DFT results

## surface site with coordination number 5 on α-AlF$_3$(01$\bar{1}$2), ligand transfer F* + AlCl(CH3)2 → CH3* + AlFCl(CH3), which hands CH3 to a top Al atom (originally bonded to 5 F), surface unit cell of 1.92 nm²
rev-vdW-DF2//r2SCAN+rVV10 results
remark: not checked against measurements
binding energy of the reactant on the surface before reaction (negative if bound): -1.89 eV
overall reaction energy, separated reactants to separated products: 0.80 eV
final-state energy before desorption, relative to the separated reactants: -1.59 eV
E$_{des}$ of the gaseous product: 2.39 eV

## α-cristobalite SiO2(101) with 4.9 single silanols per nm², etch step (*O)2SiF2 + HF(g) → (*O)SiF3 + *OH (HF breaking the Si-O back bond, with a neighbouring group of the surface as the proton's relay; once the site has reacted with 1 HF), 1.63 nm² cell
ωB97M-V//r2SCAN+rVV10 results
remark: not checked against measurements
binding energy of the reactant on the surface before reaction (negative if bound): -0.53 eV
ΔE$_{rxn}$ (separated reactants → product): -0.41 eV

## step-and-terrace 4H-SiC(000$\bar{1}$) surface, H-covered, with a step height of one bilayer, reaction SiCl2(g) + H* → SiHCl2* (insertion in a surface bond) at a surface Si atom at a step's edge, surface cell area 2.62 nm²
ωB97M-V//r2SCAN+rVV10 with a CCSD(T) cluster correction results
remark: not checked against measurements
pre-reaction adsorption energy, negative when bound: -0.61 eV
reaction energy ΔE, separated reactants → product: -1.61 eV

## clean GaN(0001)-(2×2) with Ga adatoms, reaction AlCl3(g) → AlCl2* + Cl* (dissociative adsorption; AlCl2 goes to the Ga adatom and Cl to the Ga rest atom) at an adatom and the nearest rest atom (bare Ga and bare Ga), surface cell area 1.05 nm²
HSE06-D3(BJ)//r2SCAN+rVV10 results
remark: not checked against measurements
pre-reaction adsorption energy, negative when bound: -2.81 eV